Simulation summary

crystal	space group	case	theory	remark	result
a-InGaZnO4 (cooling rate 3 K/ps)	-	In atom (bonded to 6 O; 3.25 Å from the defect) at an O vacancy (charge +2; the missing O was bonded to 3 Ga; nearest metals Ga at 1.7 Å, Ga at 2.1 Å, Ga at 2.7 Å, Ga at 2.7 Å and In at 3.3 Å)	HSE06 on r²SCAN geometries	such values missed their lab check, which had only other elements; a learned potential made the glass; includes a lasting rearrangement of the glass	nuclear quadrupole interaction constant C_Q(¹¹⁵In) -145 MHz
cubic NiAl intermetallic	No. 221	isolated 1.82 nm thick (110) slab, slab of 9 atomic layers, ordered N adlayer (8.6 atoms/nm²) on the top surface, 300 K, transport along [1-10]	DFT (r2SCAN)	not checked against measurements; the adsorbed layer is unstable against desorbing as molecules	G_ball/W 13.0 G₀/nm; ballistic conductance per unit cross-sectional area 0.555 ×10¹⁵ S/m²; per-area ballistic conductance ratio (G/A)/(G/A)_bulk 0.539; conductivity relative to bulk at the same constant relaxation time 0.344; ballistic conductance normalized to the clean-film value in the same crystallographic direction 0.619